Calculated properties

Task: estimate the LDA (VWN) result for a slab model of the (111) surface of Ni3Fe (approx. thickness 10 Å, Pd instead of the outermost Ni).
Answer: magnetic moment 1.09 μB/atom

Q: What does PBE give for the (110) surface of Co2GaAl [P4/mmm] (4.1 Å thick layer)?
A: The E_vac − E_F is 4.74 eV.

Task: estimate the PBEsol result for a neutral Ga vacancy in a sheet of GaS (periodic cell with 36 atoms) (remark: doubtful).
Answer: ionization potential 6.09 eV

Task: estimate the MACE-MPA-0 (machine-learned potential) result for a Bi dopant on a Mo site (next to 6 Se) in MoSSe [P-6m2] (substitution level 1/8) (remark: doubtful: it includes the strain energy of another functional's geometry).
Answer: substitution energy E_sub 5.14 eV

Q: What does PBEsol give for HfZrTi6Si8 [Cmmm]?
A: The ρ_calc is 5.442 g/cm^3, the mean nearest-neighbour distance is 2.629 Å, the lattice constant a is 7.355 Å, the lattice parameter b is 8.484 Å, the lattice constant c is 7.644 Å and the mean bond length at the Hf site for 12-fold coordination is 2.793 Å.

Q: What does PBEsol give for a neutral P interstitial in In2GaAl2P5 [I-4m2] (30-atom cell)?
A: The maximum displacement of a host atom from its unrelaxed position is 1.165 Å.

Q: What does PBE give for a (100) film of TiSi (about 11 Å thick)?
A: The E_vac − E_F is 3.86 eV.

Q: What does PBE give for Hg3Li [P6_3/mmc]?
A: The DOS near E_F (about ±0.2 eV) is 0.290 states/eV per atom.

Task: estimate the PBE result for the (001) surface of rutile (TiO2) (8.9 Å thick layer).
Answer: surface formation energy 0.99 J/m2
Experiment gives TiO2 (rutile, P42/mnm) a mean surface energy of 2.2 J/m² (anhydrous surface).

Task: estimate the LDA result for a Sb dopant on a Sn site in Na6ZnSn2 [C2/m] (doped with 25% antimony).
Answer: DOS near E_F (about ±0.4 eV) 0.243 states/eV per atom

Q: What does PBEsol give for a neutral Al vacancy in AlN ((0001) biaxial strain ε = +1%, 36-atom cell, Al-rich limit)?
A: The E_f is 9.57 eV.

Q: What does PBEsol give for the (010) surface of GeSiN2O [Cc] (5.6 Å film)?
A: The mean nearest-neighbour distance is 1.676 Å, the vertical distance between the film's topmost and bottommost nuclei is 4.337 Å and the separation of the closest pair of atoms is 1.623 Å.